Simulation summary

Formula	Case	Theory	Remark	Result
bare Cu(100) substrate	ordered monolayer of the phosphonic acid C6H7O3P (R-PO(OH)2 → RPO3* + H2, R = phenyl), coverage 3.94 molecules nm⁻², 2 per surface cell	rev-vdW-DF2	this kind of calculation missed its lab check; such changes were mostly too negative	work function shift ΔΦ on coating -0.25 eV
clean m-HfO2(-111)	C atom (bonded to H and 2 C) of intact adsorbed hexafluoroacetylacetone (enol), coverage 0.76 × 10¹⁴ cm⁻²	r²SCAN ΔSCF on r²SCAN+rVV10 geometries	its lab check passed, but had no case like this; at best metastable, as a reacted form is lower	C 1s core-electron binding energy (CEBE) from the adsorbate-free substrate's vacuum level on a scale anchored to one measured line 289.71 eV